First-principles data

PBEsol molecular dynamics gives one impact of a neutral 15 eV Ar atom on GaN(0001), with three Cl for every four top Ga atoms (incident along the normal, aimed at a point 0.1 Å from the highest atom, which is Cl, on a line that passes 0.13 Å from Cl 2.1 Å above the top and 0.40 Å from Ga at the top, slab at 0 K) (remark: not checked against measurements; one trajectory, not a mean) a greatest depth of the Ar (below the host's highest atom, negative above it) of -3.46 Å and a greatest recoil energy of any of the slab's atoms of 8.61 eV.